First-principles data

1. Cs$_2$SnGeI$_6$ (P4/m, no. 83), -3% uniaxial strain parallel to [001]: SevenNet-l3i5 (machine-learned potential) volume 45.4 Å3/atom
2. Mg$_3$Zn$_5$S$_4$Se$_4$ (Pm, no. 6), +1.5% uniaxial strain parallel to [010]: PBE+D3 m$_h$* (harmonic average over directions) 0.421 mₑ
3. Ag5Cl3I2 (Immm), +2% biaxial strain in the (001) plane: PET-OMat-S (machine-learned potential) volume 25.2 Å3/atom
4. RbKTiCl$_6$ (F$\bar{4}$3m, no. 216): DFT (PBE) calculated direct band gap 2.156 eV